First-principles data

Ti substituting for Ru at the Σ3 (112)[1-10] symmetric tilt grain boundary in CsCl-type RuAl, solute coverage of 2.29 nm⁻² by r²SCAN (remark: the solute changed the boundary's structure) -> shortest Ti-Ru distance 2.38 Å, shortest Ti-Al distance 2.64 Å, Bader charge of the Ti solute 1.29 e, expansion normal to the boundary, relative to the clean one 0.03 Å
Ti-containing (21-31) twin boundary (TB) in HCP Ru, replacing Ru, 3.21 solute atoms per nm² by r²SCAN -> shortest Ti-Ru distance 2.50 Å, Bader charge of the Ti solute 1.46 e, expansion normal to the boundary, relative to the clean one 0.08 Å